Task: estimate the ωB97X-D3(BJ) result for the transition state for the gas-phase protolysis reaction SnClI<sub>3</sub> + HI → SnI<sub>4</sub> + HCl (reaction path with spin multiplicity 1).
Answer: Sn-Cl distance (breaking bond) 2.53 Å, Sn-Cl Mayer bond order (breaking bond) 0.63, H-I distance (breaking bond) 1.89 Å, H-I Mayer bond order (breaking bond) 0.47, Sn-I distance (forming bond) 2.96 Å and Sn-I Mayer bond order (forming bond) 0.61